DFT results

- CaInAlS$_4$ (001) in Cmcm, No. 63, top layer a half layer of Ca, then S, from the bulk band edges: HSE06 hybrid DFT ionization potential 5.35 eV
- Sr$_2$PdO$_3$ (110) in Immm, No. 71, top layer Sr$_2$PdO$_2$, then O, from the bulk band edges: HSE06 hybrid DFT electron affinity 1.72 eV
- Sb$_4$(P$_2$Se$_6$)$_3$ (10$\bar{4}$) in P2$_1$/c, No. 14, top layer Se, then Se and Se: r²SCAN+rVV10 surface energy 0.28 J/m²
- 3C-SiC in F$\bar{4}$3m, No. 216, oxygen–nitrogen complex (O$_{\mathrm{C}}$–N$_{\mathrm{C}}$): HSE06 hybrid DFT transition level above valence band (+3/+2) 1.51 eV, transition level below conduction band (+3/+2) 0.72 eV, transition level above valence band (+2/+1) 1.88 eV, transition level below conduction band (+2/+1) 0.35 eV